Simulation summary

Task: estimate the DFT (r2SCAN) result for defect chalcopyrite mercury gallium sulfide (I-4, #82).
Answer: ΔE_f -0.7 eV/atom

Task: estimate the r2SCAN+rVV10 result for Bi2Nb5Te2 (Pmna, #53).
Answer: ΔE_f -0.2 eV/atom

Task: estimate the r2SCAN+rVV10 result for the F4Fr2Sr(111) surface (Pbam, #55).
Answer: surface formation energy 0.3 J/m²

Task: estimate the DFT (r2SCAN) result for Ba2GeO4 (C2/m).
Answer: ΔE_f -2.7 eV/atom

Task: estimate the r2SCAN+rVV10 result for Al7Sb2Te8 (C2, #5).
Answer: mean atomic volume 33 Å^3/atom

Task: estimate the DFT (r2SCAN) result for F10TlY3 (Fm-3m, #225).
Answer: mass density 5.62 g/cm3, E_compound − E_competing phases -15 meV/atom and cohesive energy E_c 5.79 eV/atom

Task: estimate the r2SCAN+rVV10 result for interstitial Ag in Mg14GeTe16 (I-42m).
Answer: Δμ_tot of the cell upon incorporation of a single Ag atom 1 μ_B

Q: What does DFT (r2SCAN) give for Ni3Si2 (Pmma, #51)?
A: The net magnetization is 0.0 μ_B/atom.